Calculated properties

formula; symmetry; system; theory; remark; result
Ge4SSe3; Pm; -; DFT (LDA); -; volume 21.0 Å^3/atom
ordered Zr₀.₅Ti₀.₅CrN₂; P4/mmm; 2 + 2 superlattice; DFT-PBE; -; "DOS within ~0.4 eV of EF 0.389 states/eV per atom; spin polarization ratio near the Fermi energy 9.22 %; max. atomic spin moment ms 2.617 μB"
GeSb2Te4; -; sheet, two layers, parallel, Te over Te; rev-vdW-DF2; -; "a 4.237 Å; nearest-neighbor distance averaged over all atoms 2.982 Å; distance between the outermost atomic planes 26.17 Å; center-to-center interlayer distance 15.03 Å"
InMnO3; P63/mmc; -; RPBE; not the ground state; magnetization M 0.77 μ_B/atom
CsKPtC₂; P2/c; 2 + 2 superlattice; DFT-r2SCAN; -; "mass density 4.899 g cm⁻³; nearest-neighbor distance averaged over all atoms 2.146 Å; a 5.224 Å; cell parameter along the b axis 10.85 Å; c lattice constant 9.354 Å; β (conventional cell) 90.14 °"
WS2; -; sheet; MACE-MPA-0 (machine-learned potential); doubtful: it includes the strain energy of another functional's geometry; formation energy per atom -0.83 eV atom⁻¹
WSeTe; -; nanosheet; PBE+D3(BJ); doubtful; E_vac − E_CBM 3.12 eV
ordered Zr₀.₅Ti₀.₅SeS; P-3m1; 2 + 2 superlattice; PBE+D3(BJ); -; volume 21.3 Å^3/atom
In₂AlBN₄; P3m1; 1 + 1 superlattice; DFT-PBE; -; volume 12.1 Å^3/atom
ordered Hf₀.₅Zr₀.₅SnS₃Se; P3m1; 1 + 1 superlattice; GLLB-SC; -; calculated E_gap 1.16 eV
Mo2TiVSi4; Pmm2; -; DFT-PBEsol; -; formation energy per atom -0.39 eV atom⁻¹
ordered Al₀.₅Ga₀.₅P; P-4m2; 1 + 1 superlattice; DFT-PBEsol; -; "Voigt–Reuss–Hill shear modulus 47.66 GPa; E_Hill 120.9 GPa; Poisson's ratio (Voigt–Reuss–Hill average) 0.268; empirical-model Hv 7.196 GPa; longitudinal wave speed cL in a polycrystal 6.857 km s⁻¹; shear sound speed (polycrystalline) 3.859 km s⁻¹"
WTe2; -; sheet, two layers, turned 180°, Te over W; rev-vdW-DF2; -; E_vac − E_CBM 3.85 eV
LaTaO₄; C2/c; -; DFT-PBE; doubtful; hole effective mass (harmonic mean over directions) 2.117 m_e
bulk Janus 3R-MoSSe; -; -; r2SCAN+rVV10; doubtful: it includes the strain energy of another functional's geometry; formation energy per atom -0.89 eV atom⁻¹
Ba₄BiSb; P4/mmm; 2 + 2 superlattice; DFT-r2SCAN; -; calculated E_gap 0.00 eV
ordered MoS₀.₅Se₀.₅Te; P3m1; -; DFT-HSE06; -; calculated E_gap 0.81 eV
SnS₂; -; nanosheet, two layers, turned 180°, S over S; HSE06@PBE; -; calculated E_gap 2.24 eV
Au3CuSb4; P2/m; -; PBE+D3(BJ); -; formation energy per atom -0.01 eV atom⁻¹
NbCr₂RuN₂; P4mm; -; DFT-PBE; -; "DOS within ~0.4 eV of EF 0.729 states/eV per atom; spin polarization ratio near the Fermi energy -4.43 %; max. atomic spin moment ms 0.400 μB"
ordered MgS₀.₅Te₀.₂₅Se₀.₂₅; R3m; 1 + 1 superlattice; DFT-PBEsol; -; formation energy per atom -1.17 eV atom⁻¹
ordered Sn₀.₅Ge₀.₂₅Si₀.₂₅O₂; Cmmm; -; DFT-r2SCAN; -; electron band mass 0.26 m_e
ScSbSe₂Te; -; nanosheet, two layers, parallel, Te over Sb; PET-MAD-S 1.6+D3(BJ) (machine-learned potential); -; binding energy per unit area between the two layers 0.409 J/m²
ordered In₀.₂₅Ga₀.₂₅Al₀.₅P; P-4m2; 2 + 2 superlattice; DFT-PBE; -; hole effective mass (harmonic mean over directions) 0.277 m_e